DFT results

1. Hf2Ir2Co2InGa (P-4m2, #115), (001)-plane biaxial strain: +2%: optB88-vdW electronic DOS in a window of about ±0.2 eV centered on the Fermi energy 0.609 states/eV per atom
2. Y2WMoSi2C (Cm, #8), +1% strain applied along the [001] axis: PBEsol electronic DOS in a window of about ±0.2 eV centered on the Fermi energy 0.264 states/eV per atom, strain energy Es 0.828 meV per atom, axial stress under uniaxial loading (tensile positive) 1.550 GPa
3. TiReCo4 (F-43m): LDA electronic DOS in a window of about ±0.2 eV centered on the Fermi energy 1.875 states/eV per atom, spin polarization near the Fermi level -11.66 %, largest local magnetic moment (spin contribution) 0.549 Bohr magnetons
4. TaPt2Al5 (I4/mmm, #139): AM05 electronic DOS in a window of about ±0.2 eV centered on the Fermi energy 0.308 states/eV per atom
5. Ba2SnTe5 (Cm): r²SCAN electronic DOS in a window of about ±0.2 eV centered on the Fermi energy 0.066 states/eV per atom
6. VAu5As (P4/mmm): LDA (remark: not the ground state) electronic DOS in a window of about ±0.2 eV centered on the Fermi energy 0.888 states/eV per atom, spin polarization near the Fermi level 39.97 %, Hill shear modulus 31.98 GPa, E_Hill 89.37 GPa, second-order elastic constant C11 176.2 GPa, second-order elastic constant C12 129.3 GPa
7. CdIrF6 (R-3): LDA electronic DOS in a window of about ±0.2 eV centered on the Fermi energy 0.840 states/eV per atom, spin polarization near the Fermi level -80.26 %
8. Y3ScAl4 (Im-3m, #229): r2SCAN-L electronic DOS in a window of about ±0.2 eV centered on the Fermi energy 0.377 states/eV per atom